Simulation summary

1. ScInTeS5 (space group P1): r2SCAN transverse sound velocity vt of the polycrystalline aggregate 1.701 km s⁻¹, elastic Debye temperature θD 184.6 K
2. Li2Ga2S3Se (space group C2): PBEsol transverse sound velocity vt of the polycrystalline aggregate 2.479 km s⁻¹, elastic Debye temperature θD 301.4 K
3. In4Bi3P (space group P-43m): PET-OMAD-S (machine-learned potential) transverse sound velocity vt of the polycrystalline aggregate 1.426 km s⁻¹, elastic Debye temperature θD 146.8 K
4. Rb₃LuBr₄Cl₂ (space group P1̄): PET-OMat-S+D3(BJ) (machine-learned potential) transverse sound velocity vt of the polycrystalline aggregate 1.232 km s⁻¹, elastic Debye temperature θD 123.6 K
5. NbRuIrCu (space group Pmmm): HSEsol transverse sound velocity vt of the polycrystalline aggregate 2.950 km s⁻¹, elastic Debye temperature θD 410.7 K
6. Ba₂Cu₂HfSe₄S (space group Cm): MACE-MPA-0 (machine-learned potential) transverse sound velocity vt of the polycrystalline aggregate 1.899 km s⁻¹, elastic Debye temperature θD 214.8 K
7. Ba₂SrPbTeS₃ (space group Pm): PBEsol transverse sound velocity vt of the polycrystalline aggregate 2.073 km s⁻¹, elastic Debye temperature θD 218.0 K
8. ordered Ta₀.₅Nb₀.₅WMo₄ (space group P1̄): PET-OMAD-S (machine-learned potential) transverse sound velocity vt of the polycrystalline aggregate 2.721 km s⁻¹, elastic Debye temperature θD 363.0 K
9. SnGe2SiO8 (space group Immm): PBEsol transverse sound velocity vt of the polycrystalline aggregate 4.421 km s⁻¹, elastic Debye temperature θD 686.7 K
10. Cd2BrCl5 (space group C2): PBEsol transverse sound velocity vt of the polycrystalline aggregate 0.670 km s⁻¹, elastic Debye temperature θD 68.70 K
11. K2CaZrS4 (space group P2/m): LDA transverse sound velocity vt of the polycrystalline aggregate 3.319 km s⁻¹, elastic Debye temperature θD 384.2 K
12. ordered Ga₀.₇₅Al₀.₂₅P₀.₅As₀.₅ (space group Cmm2): PBEsol transverse sound velocity vt of the polycrystalline aggregate 3.268 km s⁻¹, elastic Debye temperature θD 388.9 K
13. Cd₄Al₂PNO₄ (space group Cm): MACE-MPA-0 (machine-learned potential) transverse sound velocity vt of the polycrystalline aggregate 2.288 km s⁻¹, elastic Debye temperature θD 306.9 K
14. ordered Cs₀.₂₅Rb₀.₇₅Sr₀.₅Ca₀.₅As (space group Fmm2): SevenNet-l3i5 (machine-learned potential) transverse sound velocity vt of the polycrystalline aggregate 1.292 km s⁻¹, elastic Debye temperature θD 127.4 K
15. KRbTl2O2 (space group Cm): HSE06 transverse sound velocity vt of the polycrystalline aggregate 1.383 km s⁻¹, elastic Debye temperature θD 156.0 K
16. bismuth niobium oxide (BiNbO₄) (space group P2/c): PBEsol transverse sound velocity vt of the polycrystalline aggregate 2.675 km s⁻¹, elastic Debye temperature θD 378.9 K